Simulation summary

SevenNet-0 (machine-learned potential) gives Sr3Fe2O5 (010) in Immm (3.8 Å thick layer) a surface energy γ of 0.8 J/m2. vdW-DF2 predicts that a neutral rhodium-on-lithium antisite in Li2RhPtGa4 in R-3m (cell size N_atoms = 32) has an electronic density of states near the Fermi level (within about 0.4 eV) of 0.313 states/eV per atom. PBE gives a neutral vacancy on the germanium sublattice (site 1 of 7) in SnGe7 in P3m1 (Sn-rich limit, 32-atom supercell) (remark: doubtful: it includes the strain energy of another functional's geometry) a formation enthalpy of 1.6 eV. r2SCAN gives TiGeSi (001) in P2/c (6.5 Å thick layer) an electronic density of states near the Fermi level (within about 0.2 eV) of 0.681 states/eV per atom. SevenNet-0 (machine-learned potential) gives M'-type yttrium tantalate (010) (11.1 Å thick layer) a surface energy γ of 0.6 J/m2. LDA predicts that the (010) surface of Pt2NiCd in C2/m (4.1 Å film) has a computed Eg of 0.0 eV. PBEsol gives monoclinic silver carbonate (001) (14.8 Å thick layer) a VBM depth below vacuum of 6.2 eV. PBEsol predicts that HfTi2N3 (001) in Immm (9.2 Å thick layer) has a mean nearest-neighbour (NN) spacing of 2.084 Å, a slab thickness d between the centres of the outermost atoms of 7.605 Å and a smallest interatomic separation of 2.016 Å. PBEsol gives a hafnium substitutional on scandium in O3-NaScO2 (1 out of 7) an a of 3.149 Å, a unit cell dimension c of 16.29 Å and a relative variation of the volume per atom of 0.636 %. r2SCAN predicts that the (10-10) facet of magnesium sulfide (MgS) in P6_3mc (3.5 Å thick layer) has an electron affinity χ of 3.4 eV. PBE gives omega-zirconium an electronic density of states near the Fermi level (within about 0.4 eV) of 1.080 states/eV per atom. PBE gives the (0001) surface of trigonal Te in P3121 (4.0 Å film) a mean nearest-neighbour (NN) spacing of 2.600 Å, a slab thickness d between the centres of the outermost atoms of 1.394 Å and a smallest interatomic separation of 2.600 Å. SevenNet-l3i5 (machine-learned potential) gives TiVGe4 in F222 a Voigt–Reuss–Hill shear modulus of 52.12 GPa, a Young's modulus (Voigt–Reuss–Hill average) of 135.5 GPa, a Poisson's ratio νH in the Hill approximation of 0.300, a longitudinal acoustic velocity (polycrystalline average) of 5.123 km s⁻¹, a shear sound speed (polycrystalline) of 2.740 km s⁻¹ and a Debye temperature ΘD from the average sound velocity of 365.3 K. HSE06 predicts that In3P2As in P3m1 has a computed widest band gap in the vicinity of the Fermi level of 0.749 eV and a computed occupied-unoccupied gap of 0.749 eV. PBEsol predicts that B20 nickel monosilicide (001) in P2_13 (8.9 Å thick layer) has a work function Φ of 4.8 eV. As measured, NiSi (Pnma) has a work function of 4.82 eV. PET-MAD-S 1.6 (machine-learned potential) predicts that the (100) surface of In2BSb3 in Imm2 (8.4 Å film) has a surface energy γ of 0.4 J/m2. PBEsol predicts that Ni substituting for In in InGaTe2 in R-3m (1 in 7) has an electronic density of states near the Fermi level (within about 0.4 eV) of 0.323 states/eV per atom. PBEsol gives a neutral niobium-on-platinum antisite (5-fold site) in NbPt2Si3 in Pmc2_1 (cell size N_atoms = 24) an electronic density of states near the Fermi level (within about 0.4 eV) of 0.344 states/eV per atom. HSE06@PBE predicts that a 2D sheet of zinc chloride (ZnCl2) in R-3m (3-layer-thick film) has a computed minimum direct band gap of 5.796 eV. r2SCAN predicts that t-hafnia (100) (8.9 Å thick layer) has an electron affinity χ of 1.5 eV. When HfO2 (phase not stated) is measured, the electron affinity is 2.5 eV. r2SCAN predicts that Al2PSb (11-20) in P3m1 (6.1 Å thick layer) has a mean nearest-neighbour (NN) spacing of 2.413 Å, a slab thickness d between the centres of the outermost atoms of 4.880 Å and a smallest interatomic separation of 2.308 Å. HSE06 predicts that aluminium vanadate (AlVO4) in I-4m2 has a computed Eg of 1.6 eV. vdW-DF-C09 predicts that a neutral silicon-on-germanium antisite (next to 4 Si) in SnSi2Ge3 in P3m1 (24 atoms per supercell, pure elements as reference) (remark: doubtful: it includes the strain energy of another functional's geometry) has a formation enthalpy of 0.0 eV. PBEsol predicts that the (11-20) surface of Al2AsBi in R3m (6.4 Å film) has a mean nearest-neighbour (NN) spacing of 2.532 Å, a slab thickness d between the centres of the outermost atoms of 5.096 Å and a smallest interatomic separation of 2.442 Å.